crystal & symmetry & theory & density [g/cm³] & energy above competing phases [meV/atom] & cohesive energy [eV/atom] \\
\hline
Ba$_2$SnOS$_3$ & P2$_1$/m & r²SCAN+rVV10 & 4.28 & 144 & 4.69 \\